DFT results

amorphous InGaO_x (In/Ga = 2/1), O atom (bonded to 4 In; 2.24 Å from the defect) at interstitial H (charge +1; as a hydroxyl; nearest metals In at 2.5 Å, In at 2.5 Å, In at 2.6 Å, In at 2.9 Å and Ga at 3.0 Å); HSE06 on r²SCAN geometries (remark: such values missed their lab check; a learned potential made the glass); ¹⁷O quadrupolar coupling constant C_Q: -2.76 MHz